Compound & Symmetry & Case & Theory & Remark & Total magnetization of the cell [μB] & Maximum local spin moment [μB] \\
\hline
K2OsO2Cl4 & I4/mmm & Cl-site Te, 1 of 16 replaced & r²SCAN & - & 1 & 0.394 \\
zinc titanium nitride & I-42d & neutral vacancy on the Zn sublattice, supercell size: 40 atoms & PBEsol & doubtful: the moment doesn't fit the electron count, so bands are partly filled on this k-mesh & 1.713 & 0.169 \\